Calculations on MgHfPtZn (F-43m) (+0.75% biaxial strain in the (001) plane) with PBEsol yield a min. optical phonon freq. at Γ (imag. as negative) of 95.38 cm⁻¹.